Computed values

crystal & case & method & remark & E$_{int}$ at R = 0.25 Å [eV] & E$_{int}$ at R = 0.3 Å [eV] & E$_{int}$ at R = 0.35 Å [eV] & E$_{int}$ at R = 0.4 Å [eV] & E$_{int}$ at R = 0.45 Å [eV] & E$_{int}$ at R = 0.5 Å [eV] \\
\hline
two-atom system of uncharged Co and Br in free space & lowest electronic state found, relative to the separate atoms & scalar-relativistic LDA & not checked against measurements & 9695.8 & 6388.7 & 4268.7 & 2904.7 & 2055.3 & 1502.4 \\